DFT results

[LAK on r2SCAN geometries] In-Ga-Zn oxide (amorphous, 1:1:2 metal atomic ratio), O atom (bonded to 2 In, 1 Ga and 1 Zn at 1.83 to 2.29 Å), pristine, quenched model 8 (remark: such values missed their lab check; a learned potential made the glass): quadrupole coupling C_Q of ¹⁷O = 2.33 MHz
[rev-vdW-DF2] CH2CNHCH adsorbate on Ni(111): net Bader charge on the adsorbate = -0.56 e, work function change on adsorption (one adsorbate per 0.85 nm²) = -1.04 eV, highest harmonic wavenumber of the adsorbate = 3310 cm-1